Simulation summary

| formula | system | theory | remark | FS segregation energy with the solute staying at the site exposed by cleavage, substitutional site in bulk Al as zero (negative = bound) [eV] |
|---|---|---|---|---|
| Ti segregated at the Σ3 (111)[1$\bar{1}$0] symmetric tilt grain boundary in fcc Al | one segregated atom for every 0.83 nm² of boundary | DFT (r2SCAN) | not checked against measurements; may depend on the cell's size | 0.43 |